Within r²SCAN, SrMg2CoGa in P4/mmm is found to have a plasma frequency of 1.74 eV, a rms Fermi velocity of 2.79 ×10⁵ m/s, a resistivity times mean free path of 53.4 ×10⁻¹⁶ Ω m², a lowest plasma frequency of 1.57 eV, a highest plasma frequency of 2.04 eV and a resistivity times mean free path along best axis of 38.3 ×10⁻¹⁶ Ω m². the Sc-Mg-Al compound Sc6MgAl3 in P2_1/m was studied in r²SCAN, where its mean Bader charge (Sc) equals 1.07 e and its mean Bader charge (Al) equals -2.01 e. Within r²SCAN, the Th-Pt-Sn compound ThPtSn in F-43m is found to have a volume of 26.2 Å³ per atom. Within r²SCAN, magnesium scandium hafnium sulfide (MgScHfS4) in Imma is found to have an elastic constant (C11) of 120 GPa, an elastic constant (C12) of 54.1 GPa, an elastic constant (C13) of 66.9 GPa, an elastic constant (C22) of 123 GPa, an elastic constant (C23) of 70.9 GPa and an elastic constant (C33) of 109 GPa. the Y-Mg compound YMg7 in I4/mmm was studied in r²SCAN, where its volume equals 24.0 Å³ per atom. C10H10Cl2CuN2 in P2_1/c was studied in r²SCAN+rVV10, where its distance to the next valence band of its spin equals 0.00 eV. MgV2Rh3Sb3 in Cc was studied in r²SCAN, where its electron mass (at 17° from the normal to the ab plane) equals 1.0 m_e, its electron mass (along b) equals 1.1 m_e and its electron mass (at 17° from a) equals 2.0 m_e. Within r²SCAN+rVV10, rubidium potassium tantalum selenide (RbK2TaSe4) in I-42m is found to have an electron mass (in the ab plane) of 1.1 m_e and an electron mass (along c) of 0.87 m_e.